DFT results

When a single Ru adatom on Co(0001) with Au in a quarter of its top layer is calculated with RPBE (remark: the added element's arrangement is assumed), the distance to the nearest Co atom (at the easiest hop's saddle) is 2.25 Å, the height above the clean surface's outermost atom (at the easiest hop's saddle) is 1.46 Å, the Bader charge (at the easiest hop's saddle) is 0.13 e and the magnitude of its Hirshfeld spin moment (at the easiest hop's saddle) is 2.37 μB.